Simulation summary

Formula, Symmetry, System, Functional, Remark, Result
BaAsF, Cmcm, +2% biaxial strain in the (001) plane, PET-MAD-S 1.6 (machine-learned potential), -, min. optical phonon freq. at Γ (imag. as negative) 60.67 1/cm
IrPt2Si3, "P4/mmm, No. 123", -, LDA, -, average DOS within approximately ±0.2 eV of the Fermi level 0.458 states/eV per atom
RbLi2BiBr6, R-3, -, PET-OMat-S (machine-learned potential), -, formation energy -1.4 eV atom⁻¹
Ba2Ni, R-3m, -, HISS, -, cell volume per atom 44 A^3/atom
NbTa4, "R-3m, No. 166", -, PBEsol, without LO-TO splitting, ω_max(Γ) 179 1/cm
CsHS, "P2_1/m, No. 11", -, HSE12, -, theoretical direct band gap 4.569 eV
ErGeS, "P4/nmm, No. 129", -, r2SCAN, -, cell volume per atom 20 A^3/atom
FeCo2In4, I4/mmm, -, MACE-MPA-0 (machine-learned potential), -, formation energy 0.2 eV atom⁻¹
InAl2GaAsSb3, Pm, -, LDA, doubtful: it includes the strain energy of another functional's geometry, mixing energy relative to InAl3AsSb3 and InGa3AsSb3 in the Pm structure -10.08 meV atom⁻¹
Ti2IrSi2, Immm, -, HSEsol, -, average DOS within approximately ±0.2 eV of the Fermi level 0.566 states/eV per atom
B2 InRh, -, "biaxial ε∥ = -2%, (001) plane", BEEF-vdW, without LO-TO splitting, ω_max(Γ) 170 1/cm
LaAl2Ca, "Fm-3m, No. 225", -, BLYP, -, cell volume per atom 28 A^3/atom
Rb3CsBr8, "Cm, No. 8", -, r2SCAN, -, Γ-point frequency of the computational cell's topmost phonon branch 209.7 1/cm; mixing energy relative to CsBr2 and RbBr2 in the C2/m structure 2.805 meV atom⁻¹
CuTl2SbS4, "I-42m, No. 121", -, r2SCAN, without LO-TO splitting, ω_max(Γ) 327 1/cm
SnSc2MgN4, "I-42m, No. 121", -, r2SCAN, -, electron band mass 0.35 m0
Rh4AgLi, Pmmm, -, r2SCAN, without LO-TO splitting, ω_max(Γ) 524 1/cm